DFT results

- cubic W (Pm3̄n), A15 structure, uniaxial tension along [110], all other stress components relaxed: r²SCAN (remark: not checked against measurements; in r2SCAN an instability sets in before the peak) nominal tensile strain at the stress maximum 20 %
- cubic BaF₂ (Fm3̄m), C1 (fluorite) structure, fully relaxed tensile deformation in the [110] direction: r²SCAN (remark: not checked against measurements; in r2SCAN an instability sets in before the peak) nominal tensile strain at the stress maximum 25 %
- tetragonal TiO₂ (I4₁/amd), anatase, uniaxial-stress tensile loading along [100]: RPBE (remark: not checked against measurements; in r2SCAN an instability sets in before the peak) nominal tensile strain at the stress maximum 20 %
- trigonal Pd₂Al₃ (P3̄m1), D5₁₃, tension along [21̄1̄0] with the transverse and shear stresses relaxed to zero: RPBE (remark: not checked against measurements; in r2SCAN an instability sets in before the peak) nominal tensile strain at the stress maximum 20 %
- hexagonal Re (P6₃/mmc), under uniaxial tension along [0001], all other stress components relaxed: PBEsol (remark: not checked against measurements; in r2SCAN the structure is unstable, or nearly so, even before it's strained; earlier instabilities weren't tested) nominal tensile strain at the stress maximum 20 %
- SiC (P63mc), 6H polytype, in tension along [2-1-10], other stresses relaxed: r²SCAN (remark: not checked against measurements) nominal tensile strain at the stress maximum 30 %
- hexagonal Ge₃N₄ (P6₃/m), β-Si₃N₄ structure, uniaxial tensile stress along [21̄1̄0]: PBEsol (remark: not checked against measurements; the crystal gives way abruptly) nominal tensile strain at the stress maximum 16.9 %
- NbAl3 (I4/mmm), D022 structure, in tension along [100], other stresses relaxed: RPBE (remark: not checked against measurements; in r2SCAN an instability sets in before the peak) nominal tensile strain at the stress maximum 14.6 %
- cubic LiF (Fm3̄m), under uniaxial tension along [100], all other stress components relaxed: RPBE (remark: not checked against measurements; in r2SCAN an instability sets in before the peak) nominal tensile strain at the stress maximum 15 %
- CdTe (F-43m), in tension along [211], other stresses relaxed: PBEsol (remark: not checked against measurements) nominal tensile strain at the stress maximum 20 %
- tetragonal VAl₃ (I4/mmm), D0₂₂, ideal tension in [001], relaxed transverse and shear stresses: PBEsol (remark: not checked against measurements; in r2SCAN an instability sets in before the peak) nominal tensile strain at the stress maximum 25 %
- hexagonal VSi₂ (P6₂22), C40 structure, uniaxial tension along [101̄0], all other stress components relaxed: RPBE (remark: not checked against measurements) nominal tensile strain at the stress maximum 15 %